- a free-standing (111) film of 5 cation layers cut from cubic P-43m HfO2, at -4.5% biaxial strain, bare, held to its symmetry: PBEsol on r²SCAN+rVV10 geometries (remark: not checked against measurements) ΔE_bulk of the parent crystal at the same strain vs. the strain-free m-phase (P21/c) 252.7 meV per cation
- a free-standing (100) film of 6 cation layers cut from polar orthorhombic (Pca21) Hf0.5Zr0.5O2, polar axis c, Hf and Zr in alternate planes, at +1.5% biaxial strain, bare: LDA on r²SCAN+rVV10 geometries (remark: not checked against measurements) ΔE_bulk of the parent crystal at the same strain vs. the strain-free m-phase (P21/c) 86.0 meV per cation
- unsupported (010) nanosheet comprising 6 cationic layers of orthorhombic Pca21-ZrO₂, clean slab at +1.5% equibiaxial strain, polar axis along [001]: PBEsol on r²SCAN+rVV10 geometries (remark: not checked against measurements) ΔE_bulk of the parent crystal at the same strain vs. the strain-free m-phase (P21/c) 75.6 meV per cation